{"formula": "Hf4AgCu", "sg": "C2/m", "case": "(100) surface, 17.0 Å film", "xc": "GGA-PBEsol", "work function Φ [eV]": 3.96}
{"formula": "tetragonal Ga3As2Sb (100) surface", "sg": "I-4m2", "case": "film 6.2 angstroms in thickness", "xc": "GGA-PBE", "remark": "doubtful", "work function Φ [eV]": 4.65}
{"formula": "orthorhombic NiPdGe2 (010) surface", "sg": "Pmn21", "case": "film 11.3 angstroms in thickness", "xc": "LDA", "work function Φ [eV]": 4.86}
{"formula": "B2CTe", "sg": "P3m1", "case": "sheet, 2 layers", "xc": "r²SCAN", "remark": "doubtful", "work function Φ [eV]": 2.97}
{"formula": "cubic Cu3Ni (111) surface", "sg": "Pm-3m", "case": "film 6.1 angstroms in thickness", "xc": "r2SCAN+rVV10", "work function Φ [eV]": 5.04}
{"formula": "rhombohedral Sr2N (distrontium nitride)", "sg": "R-3m", "case": "(11-20) slab, film 9.5 angstroms in thickness", "xc": "GGA-PBE", "work function Φ [eV]": 2.00}
{"formula": "tetragonal WMoN (110) surface", "sg": "I41md", "case": "film 6.0 angstroms in thickness", "xc": "LDA", "work function Φ [eV]": 4.53}
{"formula": "Co3Se4 (tricobalt tetraselenide)", "case": "(001)-oriented slab, thickness ≈ 11 Å, S substituted for the outermost Se", "xc": "GGA-PBEsol", "work function Φ [eV]": 5.30}